Simulation summary

With r²SCAN+rVV10, we obtain for RbSb2Se4 [P-1] a mean atoms-in-molecules (AIM) basin volume for Rb of 28.3 Å3, a mean atoms-in-molecules (AIM) basin volume for Sb of 24.6 Å3 and a mean atoms-in-molecules (AIM) basin volume for Se of 32.9 Å3.

With r2SCAN meta-GGA, we obtain for B33 HfPt [Cmcm] a mean atoms-in-molecules (AIM) basin volume for Hf of 13.1 Å3 and a mean atoms-in-molecules (AIM) basin volume for Pt of 24.2 Å3.

With r2SCAN meta-GGA, we obtain for Mn4GeAs3 [Pmm2] a mean atoms-in-molecules (AIM) basin volume for Mn of 11.8 Å3, a mean atoms-in-molecules (AIM) basin volume for Ge of 21.3 Å3 and a mean atoms-in-molecules (AIM) basin volume for As of 22.7 Å3.

With r2SCAN meta-GGA, we obtain for ZrAuAl [P-62m] a mean atoms-in-molecules (AIM) basin volume for Zr of 14.7 Å3, a mean atoms-in-molecules (AIM) basin volume for Au of 31.6 Å3 and a mean atoms-in-molecules (AIM) basin volume for Al of 9.4 Å3.